DFT results

Q: What does r2SCAN meta-GGA give for Y₃CuSn₃ [C2/m]?
A: The unscreened plasma frequency is 1.99 eV, the square root of the mean-square Fermi velocity is 2.95 ×10⁵ m/s, the resistivity–mean free path product (ρλ) is 40.3 ×10⁻¹⁶ Ω m², the lowest plasma frequency ω_p is 1.64 eV, the ħω_p (max) is 2.41 eV and the ρ × λ (best axis) is 26.3 ×10⁻¹⁶ Ω m².

Q: What does r2SCAN meta-GGA give for Ce₃GaS₆ [Cmc2₁]?
A: The net spin moment is 0.3 μB/atom.

Task: estimate the r2SCAN+rVV10 result for C₁₈H₂₄MgN₂O₁₀ [P1̄].
Answer: avg. Bader vol. (N) 13.8 Å^3, avg. Bader vol. (H) 4.5 Å^3, avg. Bader vol. (Mg) 4.6 Å^3, avg. Bader vol. (C) 9.5 Å^3 and avg. Bader vol. (O) 17.0 Å^3

Task: estimate the r2SCAN meta-GGA result for Na₃VOS₃ [Pnma].
Answer: EFG V_zz (V) 1.88 ×10²¹ V/m², EFG asymmetry parameter η at the V site 0.51, magnitude of C_Q(V) 2.36 MHz, highest V NQR frequency 0.493 MHz, EFG V_zz (O) -0.38 ×10²¹ V/m² and EFG asymmetry parameter η at the O site 0.54

Task: estimate the r2SCAN meta-GGA result for HfPdAu [P4/nmm].
Answer: magnitude of C_Q(Pd) 90.3 MHz and highest Pd NQR frequency 27.1 MHz

Task: estimate the r2SCAN meta-GGA result for HfMnSi [Pnma].
Answer: minimum Mn–Si interatomic distance 2.44 Å and minimum Hf–Si interatomic distance 2.72 Å

Task: estimate the r2SCAN meta-GGA result for Y₃Se₂S [Immm].
Answer: product of resistivity and electron mean free path along the least favourable axis 26.9 ×10⁻¹⁶ Ω m²

Q: What does r2SCAN+U give for KVCl₂F [P4/mmm]?
A: The average vanadium spin moment with its induced spin polarisation included is 3 μ_B.

Task: estimate the r2SCAN+rVV10 result for Ba6Te3SeS2 [C2/m].
Answer: E_above_hull 26 meV/atom, atomization energy per atom 4.72 eV per atom, calculated density 4.89 g/cm3 and spin-orbit-corrected formation energy per atom -2.243 eV per atom

Task: estimate the r2SCAN with spin–orbit coupling result for CaTaO₂N [P2₁/c].
Answer: magnitude of the valence-band spin splitting 0.00 meV, k-linear spin-splitting coefficient of the valence band 0.00 eV Å, CB spin splitting 0.00 meV and conduction-band spin-splitting coefficient α 0.00 eV Å

Task: estimate the r2SCAN meta-GGA result for Mg₃Ag₄Ge [I4/mmm].
Answer: unscreened free-electron (Drude) plasma energy 6.15 eV, lowest of the three principal unscreened plasma energies 6.08 eV, lowest plasmon energy 9.57 eV, −ε_1/ε_2 at 633 nm 0.52, solar absorptance α_s (opaque) 28 % and T_vis of a 10 nm film 19 %

Q: What does r2SCAN meta-GGA give for YZnAsS [R3̄m]?
A: The magnitude of C_Q(S) is 0.214 MHz and the highest S NQR frequency is 0.107 MHz.